Simulation summary

Cu4Ba2GeSb3 in C222, #21, Bi_Sb defect (4-fold site), 1 in every 9 substituted / MS-B86bl (remark: doubtful: it includes the strain energy of another functional's geometry) / substitution energy 0.41 eV
Sn4Au5(001) in I4/m, #87, t_film = 6.1 Å / DFT-r2SCAN (remark: doubtful: the k-mesh, or the interpolation on it, may be too coarse) / density of states within about 0.2 eV of the Fermi level 0.318 states/eV per atom
Co4MnTi in F-43m, #216 / DFT-r2SCAN (remark: doubtful) / lattice constant a 6.644 Å
GaSc2Te(010) in Cmcm, #63, t_film = 11.0 Å / DFT-PBEsol / work function 3.89 eV
Pb4Ca2Te2Se3S in Pmmm, #47 / DFT-HSE06 / onset of strong absorption (10 per μm) 2.058 eV / reflectance at 589 nm 38.20 % / refractive index at 589 nm 4.164 / extinction coefficient at 589 nm 0.535 / refractive index at 193 nm 1.371 / extinction coefficient at 193 nm 2.081
AgAu2Mg2 in P4/mbm, #127 / DFT-HSE06 / density of states within about 0.4 eV of the Fermi level 0.271 states/eV per atom
CuSc5S8 in F-43m, #216, neutral V_Sc defect (6-fold site), 28-atom simulation cell / r²SCAN+D3(BJ) (remark: doubtful: the moment doesn't fit the electron count, so bands are partly filled on this k-mesh) / net spin moment of the cell 2.667 μB / largest spin moment on one atom 0.347 μB
Sn4CuPd in Fmmm, #69, neutral Pd_Cu defect, 24-atom supercell, referenced to the pure elements / r²SCAN+SOC (remark: doubtful: it includes the strain energy of another functional's geometry) / formation energy -1.28 eV
YSc2S3 in P-3m1, (10-10) surface, 12.9 Å film / r²SCAN+SOC / density of states within about 0.2 eV of the Fermi level 0.521 states/eV per atom
Co2CsP2(100) in I4/mmm, #139, t_film = 12.7 Å / DFT-PBEsol / mean distance to the nearest neighbour 2.414 Å / distance between the film's outermost nuclei 11.47 Å / shortest distance between two atoms 2.087 Å
copper germanium sulphide in Imm2, #44 / r²SCAN+D3(BJ) / density of states within about 0.4 eV of the Fermi level 0.098 states/eV per atom
CaPt4Si2 in P42/mnm, neutral Si interstitial, 28-atom cell, from the pure elements / DFT-PBEsol / formation energy 1.88 eV
V2CaO5 in P21/m, #11, Se_O defect (next to 3 V), 1 in every 20 substituted / DFT-HSE06 / substitution energy 4.79 eV
AgZn2AlSe4 in I-42m, Ni substituting for Al, 1 in 5 / AM05 (remark: doubtful: the moment doesn't fit the electron count, so bands are partly filled on this k-mesh) / net spin moment of the cell 2.686 μB / largest spin moment on one atom 1.208 μB
SnPd5Se2, neutral Sn_Se defect in a sheet, 32-atom simulation cell / DFT-r2SCAN (remark: doubtful) / work function 5.10 eV
TiTlCs2Cl6 in R-3, #148 / DFT-HSE06 (remark: doubtful) / computed widest gap near the Fermi level 2.716 eV
AlB2-type yttrium diboride, O_B defect, 1 in every 16 substituted / DFT-PBEsol / substitution energy -2.15 eV
Ca4NBiSe in Cmcm, #63, neutral H_i defect, 28-atom supercell, referenced to the pure elements / DFT-r2SCAN / formation energy 0.87 eV
RuRh2Al3 in P4/mmm, neutral H interstitial, 24-atom cell, from the pure elements / PET-OMAD-S (machine-learned potential) / formation energy 0.40 eV
CuIr4La2Si3 in P-4m2, #115, neutral V_Ir defect (site 2 of 3), 30-atom supercell, referenced to the pure elements / MS-B86bl (remark: doubtful: it includes the strain energy of another functional's geometry) / formation energy 2.59 eV
TiZrTe4 in P2/m, #10 / optB88-vdW / density of states within about 0.4 eV of the Fermi level 0.460 states/eV per atom
Al3Ga2AsSb4(010) in Cm, #8, t_film = 8.6 Å / DFT-HSE06 / ionization potential 5.26 eV
TaTi2, (10-11)-cut slab, around 9 angstroms thick, outermost titanium swapped out for hafnium / WC / work function 4.49 eV
Al3Sc3YN7 in Cm, #8, neutral V_Al defect (site 3 of 3), 42-atom simulation cell / DD-r²SCANH (remark: doubtful: the moment doesn't fit the electron count, so bands are partly filled on this k-mesh) / computed widest gap near the Fermi level 0.628 eV / computed gap between filled and empty levels 0.000 eV / net spin moment of the cell 1.5 μB / largest spin moment on one atom 0.531 μB
SnGe9Si6 in R3m, #160, neutral Sn_Si defect (site 5 of 6), 48-atom supercell, referenced to the pure elements / optPBE-vdW (remark: doubtful: it includes the strain energy of another functional's geometry) / formation energy 0.41 eV
Ta8Ti in I4/mmm, #139 / DFT-PBEsol / elastic constant C33 261.7 GPa / elastic constant C44 68.72 GPa / Poisson's ratio (Hill average) 0.359 / longitudinal speed of sound in a polycrystal 4.181 km/s / transverse speed of sound in a polycrystal 1.960 km/s / elastic Debye temperature 252.9 K
TiNb2TaC4 in P4/mmm / r²SCAN+SOC / density of states within about 0.4 eV of the Fermi level 0.317 states/eV per atom
CrPt5As in P4/mmm, Pd substituting for Pt (12-fold site), 1 in 20 / SOGGA / density of states within about 0.4 eV of the Fermi level 0.760 states/eV per atom / spin polarisation near the Fermi level 68.65 % / net spin moment of the cell 12.73 μB / largest spin moment on one atom 2.884 μB
titanium orthosilicate(100) in P-421m, #113, t_film = 10.9 Å / DFT-HSE06 / mean distance to the nearest neighbour 1.766 Å / distance between the film's outermost nuclei 10.57 Å / shortest distance between two atoms 1.698 Å
Sn2Pd4Ca3(010) in C2/m, #12, t_film = 6.8 Å / DFT-r2SCAN (remark: doubtful) / density of states within about 0.2 eV of the Fermi level 0.614 states/eV per atom
HgZnGe2P2As2 in P1, #1 / v2-sregTM / mean electron effective mass 0.05 electron masses
BaTeSe2(001) in C2/c, #15, t_film = 3.6 Å / rVV10 / electron affinity 3.52 eV